Calculated properties

We ran rev-vdW-DF2 on the reaction Al(Me-amd)(CH3)2* → Al(Me-amd)(CH3)* + CH3* on Al/Cu-terminated θ-CuAl2(101) (Me-amd: N,N'-dimethylacetamidinate) (remark: this method puts whole depositions too far uphill) and found that its energy change of the surface reaction, each species adsorbed on its own is -0.17 eV.
When a vacancy of Zr in ZrSiO4 (space group I41/amd) (net spin 1 μB at charge -3 and 0 μB at charge -4) is calculated with HISS (remark: one charge is never the lowest (negative U); such values missed their lab check), the vertical photoluminescence energy for electron capture at charge -3 is 3.21 eV, the vertical optical transition energy for electron ionization at q = -4 is 6.41 eV, the vertical luminescence energy for valence-band hole capture, initial defect charge -4 is 1.00 eV and the vertical absorption energy for exciting a valence band electron to the defect at charge -3 is 4.21 eV.
We ran binary-encounter-Bethe (BEB) theory on G0W0 levels//ωB97X-D3(BJ) on gaseous Ti(SiH3)4 (name: tetrakis(silyl)titanium) (remark: not checked against measurements) and found that its total ionization cross section at an incident electron energy of 10 eV is 0.404 Å², its total ionization cross section at an incident electron energy of 12 eV is 1.60 Å², its total ionization cross section at an incident electron energy of 15 eV is 5.51 Å², its total ionization cross section at an incident electron energy of 20 eV is 11.8 Å², its total ionization cross section at an incident electron energy of 30 eV is 19.4 Å² and its total ionization cross section at an incident electron energy of 50 eV is 23.6 Å².
We ran DFT-LDA on wurtzite Al0.67Sc0.33N with Zn on 2.08% of the cation sites and Ti on 2.08% of the cation sites (stress-free, one quasi-random Al30Sc16TiZnN48 cell, uniform polarization reversal through the layered hexagonal structure) (remark: not checked against measurements) and found that its transition-state energy for polarization switching, relative to the initial polar state is 37.6 meV per formula unit, its ΔE between final and initial polarization states, E_final − E_initial, with dopants kept on their original sites is 7.5 meV per formula unit and its Ps = ΔP/2 along the c axis is 106.1 μC/cm2.
We ran r2SCAN meta-GGA on rhodium diffusing by the vacancy mechanism in tetragonal Ru₂Al₃ (space group I4/mmm) (substituting for Ru, as a complex with a vacant Ru site) and found that its Bader charge on Rh at the saddle point is -2.74 e, its magnetic moment of Rh at the transition state is 0 μ_B, its defect relaxation volume in the saddle-point configuration is 3.4 Å³, its nearest rhodium-aluminum distance at the transition state is 2.51 Å and its nearest rhodium-ruthenium distance at the transition state is 3.02 Å.
We ran r2SCAN meta-GGA on a nickel-for-hafnium substitution (Ni_Hf) in tetragonal HfSiO₄ (space group I4₁/amd) (lowest-energy configuration for each charge state) (remark: the supercell may bias an open shell's anisotropy; not checked against measurements) and found that its algebraically smallest eigenvalue of Pij, the elastic dipole tensor, in the -1 charge state with EF at the valence-band edge (positive if the crystal expands) is -6.4 eV, its second-largest principal value of the elastic dipole tensor Pij at q = -1 with the Fermi level at the valence band edge (positive sign for expansion) is -4.3 eV and its highest principal component of the elastic dipole tensor, P_max (charge state -1, Fermi level at the valence band maximum, positive for expansion of the host) is 0.8 eV.
We ran ωB97M-V//ωB97X-D3(BJ) on gaseous GeMe3(NiPr2) (name: (diisopropylamino)trimethylgermane) (remark: not checked against measurements) and found that its vertical ionization energy is 7.38 eV and its adiabatic IE is 6.96 eV.
When the reaction TiI4(g) + 3/2 Si2H6(g) → TiSi2(s) + SiI4(g) + 9/2 H2(g) is calculated with CCSD(T) with measured sublimation enthalpies and rev-vdW-DF2's formation energy of the solid, the enthalpy of reaction at 298 K is -1.03 eV.
We ran r²SCAN ΔSCF on r²SCAN+rVV10 geometries on a C atom (in C2H5Zn; bonded to 2 H, C and Zn) of the adsorbed product of the step S-H* + ZnEt2 → S-ZnEt* + C2H6 on zinc-blende ZnS(110) at one H₂S per top Zn, of which 1/3 have split into SH and H (surface coverage 0.82 nm⁻²) (remark: its lab check passed, but had no case like this; the surface is metastable, as it has a lower form; the product may have lower forms) and found that its EB(C 1s) (adsorbate-free surface E_vac = 0, calibrated to one experimental line) is 287.46 eV.
When the water-only wet etch step on an oxidized Ge nitride surface (cluster GeF₃-NH₂, Ge-N bond hydrolyzed) (associative reaction in pure water with 3 more waters included explicitly) is calculated with LC-ωPBE-D3(BJ)/SMD//B3LYP-D4 (remark: this method missed its lab check), the largest free energy barrier at 25 °C measured from the reactants or any preceding minimum is 80.6 kJ mol⁻¹ and the lg(k/s⁻¹) per bond from Eyring theory in pure H2O at 25 °C is -1.3.
When a pair made of a missing gallium atom and a zinc-on-gallium antisite defect (v_Ga–Zn_Ga) in monoclinic InGaZnO₄ (space group P2/m) (ordered-cation model, N↑ − N↓ equivalent to 0 μB at q = -2 and 1 μB at q = -3, q = -2 not in its lowest-energy configuration but a metastable one) is calculated with HSE06 hybrid DFT (remark: one charge is never the lowest (negative U); may be a broken-symmetry spin state; the pair isn't bound at some charges; such values missed their lab check), the energy released on relaxing charge state -2 from the equilibrium geometry of charge state -3 to its own is 0.74 eV, the Huang–Rhys S of the final charge state -2 after a vertical transition at the geometry of charge state -3 is 26, the effective vibrational quantum ħΩ at charge -2 along the generalized coordinate Q between charge states -2 and -3 is 21 meV, the energy released on relaxing charge state -3 from the equilibrium geometry of charge state -2 to its own is 1.25 eV, the Huang–Rhys S of the final charge state -3 after a vertical transition at the geometry of charge state -2 is 49 and the effective vibrational quantum ħΩ at charge -3 along the generalized coordinate Q between charge states -2 and -3 is 22 meV.
We ran rev-vdW-DF2 on Ta(CH₃)₃Cl₂* → Ta(CH₃)₃Cl* + Cl* over Al-terminated Al₃Ta(110) in the presence of 5.0 C₂H₅ per nm² (lateral cell area: 1.4 nm²) (remark: this method missed its lab check on clean surfaces' barriers; the barrier may be too high, as the path starts above the reactants' lowest state; the layer rearranges into a higher form than its reference, and a lower one may exist; it binds differently on the clean surface) and found that its ETS(covered) − ETS(clean), both relative to the gas phase is 1.03 eV.
We ran r2SCAN meta-GGA on amorphous InMgZnO with metal composition In:Mg:Zn = 3:1:2 in atomic ratio (remark: a learned potential made the glass; not checked against measurements) and found that its average Bader charge on In atoms is 1.91 e, its average Bader charge on Mg atoms is 1.75 e, its average Bader charge on Zn atoms is 1.28 e and its average Bader charge on O atoms is -1.34 e.
When a free-standing 1.46 nm diameter [110] nanowire of cubic PtAl₂ (space group Fm3̄m) (wire stoichiometry Al₂₇Pt₁₄, 41 atoms in the 1D unit cell, temperature 300 K, axial current flow) is calculated with PBEsol on rescaled r²SCAN geometries (remark: not checked against measurements), the ballistic conductance is 9.12 G₀, the specific ballistic conductance Gb/A is 0.421 ×10¹⁵ S/m², the ballistic conductance per unit area normalised by its bulk value is 0.473 and the conductivity ratio σ/σ_bulk assuming equal, constant relaxation times is 0.304.
When a pair made of a hydrogen interstitial and a titanium-for-hafnium substitution (Hᵢ–Ti_Hf) in monoclinic HfO₂ (space group P2₁/c) (spin-polarized, total moment 1 μB at charge state 0 and 0 μB at charge state -1, not the lowest-energy structure but a metastable one at charge state 0) is calculated with r2SCAN meta-GGA (remark: one charge is never the lowest (negative U); one vibration describes it poorly; such values missed their lab check), the Huang–Rhys S of the final charge state 0 after a vertical transition at the geometry of charge state -1 is 31, the effective vibrational quantum ħΩ at charge 0 along the generalized coordinate Q between charge states 0 and -1 is 86 meV and the effective vibrational quantum ħΩ at charge -1 along the generalized coordinate Q between charge states 0 and -1 is 67 meV.
We ran LAK on r²SCAN geometries on c-Ge (Fd-3m) at a substitutional Ti doping level of 6.8×10²⁰ cm⁻³ (atomic fraction 1.56%) (periodically repeated neutral dopants, lattice constants fixed at the undoped r2SCAN values, no SOC, L-point conduction band edge) (remark: not checked against measurements) and found that its number of free carriers each dopant contributes to the host bands is 0.00.
When ZnEt2 adsorbed on GaN(10-10), with one OH on each top Ga and one H on each top N (undissociated, 1.01 molecules/nm²) is calculated with r²SCAN+rVV10, the net Bader charge of the adsorbate is -0.03 e and the ΔE_vac on adsorption is 0.39 eV.
When Cu on Si's site in 3C-SiC (space group F-43m) (3C polytype, charge +1, spin 1, about C3v symmetry) is calculated with DD-PBE0 on HSE06 geometries, the spin population summed over all C atoms is 1.48 electrons, the spin population summed over all Cu atoms is 0.41 electrons and the spin population summed over all Si atoms is 0.11 electrons.
We ran r²SCAN+rVV10 on a 3-atom Ti cluster on Rh(111) (lowest form found, unreacted with the surface) (remark: this method missed its lab check; rests on an intact structure that is metastable against reacting with the surface; the slab's magnetism may be an artefact) and found that its energy to remove one atom from the cluster as an isolated adatom is -0.38 eV.
When the band of the antisymmetric C-H stretch of CH2 bonded to C and N (2 modes per cell) at the reacting site after the step O-H* + SiMe3(NEt2) → O-SiMe2(NEt2)* + CH4 on amorphous SiO₂ surface with 4.1 OH groups per nm² (A_cell = 1.5 nm²) is calculated with GGA-PBEsol (remark: such values missed their lab check in r2SCAN+rVV10; one small patch, and a learned potential made the glass; the product may have lower forms), the harmonic band position averaged over modes with intensities as weights is 2983 1/cm.
When the gas-phase ligand exchange Mo(N(CH3)2)4 + AlH3 → MoH(N(CH3)2)3 + AlH2(N(CH3)2) is calculated with ωB97M-V//ωB97X-D3(BJ) (remark: not checked against measurements), the ΔHTS (298 K, singlet, step 1 of 2, vs. separated reactants) is -16.5 kJ mol⁻¹.
We ran HSE06 ΔSCF on r²SCAN+rVV10 geometries on a Hf atom (in C10H10ClHf; bonded to Cl and 10 C, and to O of the surface) of reacted HfCp2Cl2 (split into C10H10ClHf (on O) and Cl (on Zr)) on hydroxylated monoclinic ZrO2(-111), with 4.5 bridging OH per nm² (coverage 0.75 per nm²) (remark: not checked against measurements; other products may be lower; less sure for a transition metal in a compound) and found that its core-level Hf 4f7/2 binding-energy shift (relative to Hf bonded to 2 Cl and 10 C in gaseous HfCp2Cl2) is -0.61 eV.
We ran ωB97M-V/SMD//B3LYP-D4 on the fourth intermediate in the aqueous cleavage of the Si-N bond of Si(OSiH3)(NH2)2-NHSiH3 (a cluster model of silicon oxynitride) by water (helped by NH3) (3 further explicit waters, etchant at 1 mol/L, associative path; at this point: adduct) and found that its WBI of the Si–N bond to the leaving group is 0.43, its charge of the central Si in Knizia's intrinsic atomic orbital scheme is 1.77 e and its IAO atomic charge on the departing N atom is -0.94 e.
We ran PBE0-D3(BJ) on r²SCAN+rVV10 geometries on the reaction Mg-O + NH3 → Mg-NH2 + H-O of one molecule with one Mg-O bond in amorphous MgSiO3 (at one 1.97 Å bond picked for a low transition state, with the attacked Mg bonded to 4 O, and the leaving O to 1 Si and 2 Mg at angles of 91° and 141° to the bond) (remark: a learned potential made the glass; the attacked bond doesn't fully break) and found that its calculated band gap Eg at Γ for the transition structure is 6.00 eV and its calculated Γ-point electronic gap of the cell in the reaction's final state is 5.97 eV.
We ran CCSD(T)//ωB97X-D3(BJ) on the gas-phase ion-pair formation e⁻ + Ag(dmae) → Ag⁻ + dmae⁺ (rearranged) + e⁻ (dmae: 2-dimethylaminoethoxo) (remark: not checked against measurements) and found that its thermodynamic threshold (T = 0 K) is 5.67 eV.
When the etch step (*Ge)(*GeH)GeF2 → the surface without it + GeF2(g) (GeF2 leaving; once the site has reacted with 1 HF) on Ge(110), with one H on each top Ge atom (1.36 nm² cell) is calculated with transition-state theory on RPBE//r²SCAN+rVV10 (remark: r2SCAN+rVV10 missed its lab check on barriers), the log10(k/s⁻¹) for barrier crossing at 25 °C is -4.9, the log10(k/s⁻¹) for barrier crossing at 250 °C is 3.2 and the log10(k/s⁻¹) for barrier crossing at 600 °C is 7.6.
We ran PBEsol ΔSCF on r²SCAN geometries on a Hf atom (bonded to 1 H at 1.99 Å and 6 O at 2.04 to 2.39 Å; bonded to the added H; 2.7 Å into the orthorhombic Hf0.5Zr0.5O2 from the electrode's outer plane that the polarization points towards) at H on O's site (1.9 Å into the orthorhombic Hf0.5Zr0.5O2 from the electrode's outer plane that the polarization points towards) in a stack of orthorhombic Hf₀.₅Zr₀.₅O₂ sandwiched between two TiN(111) electrodes with 5.6 extra O/nm² (remark: atoms' shifts narrowly missed their lab check; one small model of the interface; the oxide has a head-to-head domain wall; without the defect, a final state screened by an electron from the metal, up to 1 eV under the poorly screened one; a final state screened by an electron from the metal, up to 1 eV under the poorly screened one; the frozen core made Hf's shifts 21% too large in test molecules) and found that its Hf 4f core-level shift (CLS) referenced to the same atom in the defect-free cell is -0.93 eV, its initial-state contribution to the Hf 4f core-level shift relative to the same atom without the defect is -0.54 eV and its final-state contribution to the Hf 4f core-level shift relative to the same atom without the defect is -0.39 eV.
When an In atom (bonded to 5 O and 1 H; to 6 O without the defect; 2.14 Å from the defect) at an O vacancy holding two H (charge 0; as two H on metals; the missing O was bonded to 2 In and 2 Ga; nearest metals Ga at 2.2 Å, In at 2.3 Å, In at 2.4 Å, Ga at 2.5 Å and In at 3.4 Å) in In-Ga-Zn oxide (amorphous, 2:3:1 metal atomic ratio) is calculated with r2SCAN meta-GGA (remark: such values missed their lab check, which had only other elements; a learned potential made the glass), the ¹¹⁵In C_Q is 159 MHz and the quadrupolar asymmetry is 0.53.
When a Zn atom (neighbours O at 1.88, 1.97, 1.98 and 2.10 Å; nearest metal Ga at 2.86 Å) in amorphous In-Ga-Zn oxide (In:Ga:Zn = 1:4:1) (defect-free, quenched sample 3) is calculated with r²SCAN ΔSCF (remark: not checked against measurements; a learned potential made the glass), the Zn 2p chemical shift in binding energy, referenced to the average of all Zn sites in the defect-free film is -0.10 eV.
When the reaction Al(C2H5)2(EtCp)* → Al(C2H5)(EtCp)* + C2H5* on Al/Ru-terminated RuAl(110) is calculated with optB88-vdW//rev-vdW-DF2 (remark: the same calculation in rev-vdW-DF2 missed its lab check), the transition-state energy relative to the gas-phase reactant is -2.99 eV.
We ran r²SCAN-D4/SMD//B3LYP-D4 on the aqueous cleavage of the Sn-O bond of Sn(CH3)(OH)2-OSn(OH)2CH3 (a cluster model of a tin-oxo resist) by F⁻ (1 M etchant, 3 more waters treated explicitly, bond from the metal to the incoming group forms first) (remark: this method missed its lab check; includes the metal's uptake of water; the metal may hold too few waters; forms with a further bridge, which can be much lower, were left out) and found that its G(reactant complex) − G(separated reactants) at 25 °C is -17.4 kJ mol⁻¹, its ΔG_TS2 relative to the free reactants (Sn-O breaking, T = 25 °C) is -10.3 kJ mol⁻¹ and its free energy of the product complex with respect to the isolated reactants at 25 °C is -26.1 kJ mol⁻¹.
When a cadmium-for-niobium substitution (Cd_Nb) in tetragonal NbAl₃ (space group I4/mmm) is calculated with RPBE on r²SCAN geometries (remark: not checked against measurements), the defect formation energy of dissolved Cd, chemical potentials fixed by bulk Cd and bulk Nb is 3.37 eV.